Simulation summary

When AlSeBr in R3m, rhombohedral is calculated with the Wannier-Mott model (on r2SCAN's masses and permittivity), the exciton binding energy E<sub>b</sub> (Wannier–Mott model) is 0.143 eV and the Wannier-Mott exciton radius is 11.9 angstrom. We ran HSE on BiPbBaTlAsF<sub>5</sub> in P3m1, trigonal and found that its computed bandgap is 0.00 eV.